Computed values

We ran RPBE on r2SCAN geometries on amorphous Ru50Ti50 with one Ru atom replaced by Li (site-averaged) (remark: not checked against measurements; a learned potential made the glass; sites were chosen for an easy hop of the host's atom) and found that its binding energy to a neighboring Ru vacancy (positive = attractive) is -0.28 eV.